[r2SCAN] Cu2EuSrAs2 in P-3m1: bulk modulus B = 67 GPa
[PBEsol] ordered Mg0.125Hg0.25Zn0.625Te in P3m1: bulk modulus B = 45 GPa
[LDA] AuCaSb in P63mc: bulk modulus B = 74 GPa
[HISS] Li4CuNBrCl in Imm2: bulk modulus B = 39 GPa
[HSEsol] AlInGa4P2As4 in C222: bulk modulus B = 80 GPa
[r2SCAN] ordered GeS1.75Te0.25 in R3m: bulk modulus B = 53 GPa
[PBEsol] Al4Co4TiTa in Cmmm: bulk modulus B = 167 GPa
[PET-OMAD-S (machine-learned potential)] MoMgSe4 in P2/c: bulk modulus B = 54 GPa
[PBEsol] Ra2SrS3 in Immm: bulk modulus B = 45 GPa
[PBEsol] Y4AsN3 in Pm-3m: bulk modulus B = 129 GPa
[PBEsol] ordered Sc0.375In0.375Al0.25N in P2/m: bulk modulus B = 207 GPa
[PBEsol] Zr4SnPN2 in P-6m2: bulk modulus B = 170 GPa
[PET-OMat-S (machine-learned potential)] In3BN4 in P-43m: bulk modulus B = 152 GPa
[PET-OMat-S (machine-learned potential)] Ga2Fe in Pmmm: bulk modulus B = 113 GPa
[PBEsol] WSc2B6 in P6/mmm: bulk modulus B = 251 GPa
[PBEsol] BiCu4Ag4Sb3 in P-43m: bulk modulus B = 92 GPa
[PBEsol] WRu2Si in P4/mmm: bulk modulus B = 314 GPa
[PBEsol] AlWNb in Fmm2: bulk modulus B = 192 GPa
[PBEsol] Ba2ScZrO6 in Fm-3m: bulk modulus B = 141 GPa
[PET-OMat-S (machine-learned potential)] InMgSrBa in F-43m: bulk modulus B = 23 GPa
[PBEsol] PdRaBr6 in R-3m: bulk modulus B = 22 GPa
[HSE06] TiHf2Hg in P4/mmm: bulk modulus B = 111 GPa
[PBEsol] Zr6CB5 in P4/mmm: bulk modulus B = 178 GPa
[PET-OMAD-S (machine-learned potential)] ordered Mg0.75Cd0.25O in P3m1: bulk modulus B = 112 GPa
[PBEsol+D3(BJ)] GaAuBe2Se4 in I-42m: bulk modulus B = 79 GPa
[MACE-MPA-0+D3(BJ) (machine-learned potential)] SnGa2ZnN4 in I-4: bulk modulus B = 156 GPa
[PET-OMat-S (machine-learned potential)] AlPtRhMg in F-43m: bulk modulus B = 155 GPa
[PBEsol] TiSiO4 in P2/c: bulk modulus B = 262 GPa
[PBEsol] Cd2Ba in P6/mmm: bulk modulus B = 25 GPa
[HSE06] ordered In0.25Ga0.75As0.75Sb0.25 in P3m1: bulk modulus B = 61 GPa
[LDA] Hf4GeC3 in Pm-3m: bulk modulus B = 216 GPa
[PBEsol] TiAg2BeSe4 in I-42m: bulk modulus B = 65 GPa